Calculated properties

At the r²SCAN fit to orders, Monte Carlo level, Co2O(PO4) (C2/c, no. 15) (transition: Néel) shows a Néel temperature by the fit to orders of 497 K.